Calculated properties

According to TPSS, Ag3Al2GaS6 (space group P31m) (remark: doubtful: this method may have relaxed the cell to another structure than the given one) has a formation energy referenced to the P3m1 phases of AgAlS$_2$ and AgGaS$_2$ of 0.265 meV atom⁻¹.